Sr3Pt8Sn (No. 160) by DFT-r2SCAN => mean imaginary dielectric constant ε₂ due to interband transitions at wavelengths of 800 to 2500 nm 34
Sc3Cu3Ga8 (No. 71) by DFT-r2SCAN => mean imaginary dielectric constant ε₂ due to interband transitions at wavelengths of 800 to 2500 nm 38
Ta4CuGe (No. 97) by DFT-r2SCAN => mean imaginary dielectric constant ε₂ due to interband transitions at wavelengths of 800 to 2500 nm 34
Ca3AgIn3Si2 (P-62m) by DFT-r2SCAN => mean imaginary dielectric constant ε₂ due to interband transitions at wavelengths of 800 to 2500 nm 24
BiOTeSe2 (No. 129) by DFT-r2SCAN => mean imaginary dielectric constant ε₂ due to interband transitions at wavelengths of 800 to 2500 nm 6.3
Ta3Ru4Zn (No. 123) by DFT-r2SCAN => mean imaginary dielectric constant ε₂ due to interband transitions at wavelengths of 800 to 2500 nm 25
Sc4NiRh2Pd (No. 166) by DFT-r2SCAN => mean imaginary dielectric constant ε₂ due to interband transitions at wavelengths of 800 to 2500 nm 22
HfZr2Pt9 (No. 123) by DFT-r2SCAN => mean imaginary dielectric constant ε₂ due to interband transitions at wavelengths of 800 to 2500 nm 11
La2Rh2Sn (No. 15) by DFT-r2SCAN => mean imaginary dielectric constant ε₂ due to interband transitions at wavelengths of 800 to 2500 nm 32
ScNbSnC (No. 187) by DFT-r2SCAN => mean imaginary dielectric constant ε₂ due to interband transitions at wavelengths of 800 to 2500 nm 33
HfMo (No. 74) by DFT-r2SCAN => mean imaginary dielectric constant ε₂ due to interband transitions at wavelengths of 800 to 2500 nm 39
Pd8Ag (No. 139) by DFT-r2SCAN => mean imaginary dielectric constant ε₂ due to interband transitions at wavelengths of 800 to 2500 nm 42